Computed values

Task: estimate the PBE result for AuZnPt₄ (space group Pm).
Answer: density of states within about 0.4 eV of the Fermi energy 0.722 states/eV per atom